First-principles data

r²SCAN gives Hf4AsTe3 (P-6m2) a bulk modulus B0 of 112 GPa.

r²SCAN gives ScMgCuHg (F-43m) a bulk modulus B0 of 83 GPa.

r²SCAN predicts that TiV2Si6 (C222) has a bulk modulus B0 of 175 GPa.

r2SCAN+U predicts that Fe2ThUO6 (Pmc21) has a bulk modulus B0 of 167 GPa.

r²SCAN predicts that YGeTe (P4/nmm) has a bulk modulus B0 of 59 GPa.

PBE predicts that V2CrC3 (P63/mmc) has a bulk modulus B0 of 313 GPa.

r²SCAN gives NiGa2 (Fm-3m) (no spin) a bulk modulus B0 of 123 GPa.

r²SCAN predicts that MgPtAu4 (Amm2) has a bulk modulus B0 of 154 GPa.

r²SCAN gives NaRuGe4 (I4/mcm) a bulk modulus B0 of 49 GPa.

r²SCAN gives KCdP (P-6m2) a bulk modulus B0 of 33 GPa.

r²SCAN gives half-Heusler TaRuSb a bulk modulus B0 of 192 GPa.

PBE gives MoBe2B (R-3m) a bulk modulus B0 of 206 GPa.

PBE gives NaYS2 (R-3m) a bulk modulus B0 of 45 GPa.

r2SCAN+rVV10 predicts that LiHo(CN2)2 (C2/m) has a bulk modulus B0 of 65 GPa.

r2SCAN+rVV10 predicts that RbSc2F7 (I4/mmm) has a bulk modulus B0 of 67 GPa.

r2SCAN+rVV10 predicts that ordered Rb0.75Na0.25BeAs (Cm) has a bulk modulus B0 of 24 GPa.

r²SCAN predicts that BaP2N4 (F-43m) has a bulk modulus B0 of 194 GPa.

r2SCAN+rVV10 gives Tl4Pb3Te2Se3 (R-3m) a bulk modulus B0 of 29 GPa.

r²SCAN predicts that scheelite-type NaTcO4 has a bulk modulus B0 of 32 GPa.

r²SCAN gives BaPd2Ag3 (P6/mmm) a bulk modulus B0 of 83 GPa.

PBE gives Z-phase CrTaN a bulk modulus B0 of 299 GPa.

r2SCAN+rVV10 predicts that CsEuGeS4 (P21) has a bulk modulus B0 of 24 GPa.

r2SCAN+rVV10 predicts that 1T-Sc2CCl2 has a bulk modulus B0 of 49 GPa.

PBE predicts that TaMn2 (Fd-3m) has a bulk modulus B0 of 207 GPa.